DFT results

r2SCAN on r2SCAN+rVV10 geometries run on SiO2(101) (α-cristobalite, single SiOH: 4.9 nm⁻²), F atom (in C2F3O2; bonded to C; one of 3 alike) of the adsorbed product of the step OH* + CF3COOH → O2CCF3* + H2O, adsorbed at an areal density of 0.61/nm² (remark: the product may have lower forms) finished: ground-state Bader charge of F = -0.66 e, final-state partial charge on F from Bader analysis, including the charge of the core hole = 0.08 e, adsorbate Bader electron gain in the core-hole state (overstates charge transfer) = 0.06, peak-to-peak variation of the initial-state fluorine 1s shift among like atoms = 0.07 eV
r2SCAN on r2SCAN+rVV10 geometries run on fluorinated monoclinic HfO2(-111) with a surface F density of 18.3 × 10¹⁴ cm⁻², surface F atom (bonded to Hf; 0.5 Å below the adsorbate-free surface's top heavy atom) beside intact adsorbed MoO2Cl2, adsorbed at an areal density of 0.76/nm² (remark: the surface is metastable, as it has a lower form; a bond of the surface opens) finished: ground-state Bader charge of F = -0.68 e, final-state partial charge on F from Bader analysis, including the charge of the core hole = 0.04 e
r2SCAN on r2SCAN+rVV10 geometries run on bare, unpassivated (0001) surface of the α polymorph of Al2O3, F atom (bonded to W; one of 4 alike) of intact adsorbed WF6, adsorbed at an areal density of 0.73/nm² (remark: partly dissociated, with a bond stretched by over 18%; at best metastable, as a reacted form is lower; a bond of the surface opens) finished: ground-state Bader charge of F = -0.58 e, peak-to-peak variation of the initial-state fluorine 1s shift among like atoms = 0.60 eV
r2SCAN on r2SCAN+rVV10 geometries run on Si(100)-(2×1), with one OH and one H on each dimer, and every OH on the same side of the row, F atom (in C5H2F6O2; bonded to C; one of 6 alike) of reacted hexafluoroacetylacetone (enol) (inserted into a surface Si-Si bond), coverage 0.85 per nm² (remark: other products may be lower) finished: ground-state Bader charge of F = -0.67 e, final-state partial charge on F from Bader analysis, including the charge of the core hole = 0.06 e, adsorbate Bader electron gain in the core-hole state (overstates charge transfer) = 0.19, peak-to-peak variation of the initial-state fluorine 1s shift among like atoms = 0.26 eV
r2SCAN run on Mo (Im-3m, No. 229), interstitial F (F_{i}) diffusion, F in 5-fold Mo coordination at the rate-determining saddle point for three-dimensional diffusion finished: partial charge on fluorine from Bader analysis = -0.83 e, F Bader volume = 7.4 Å3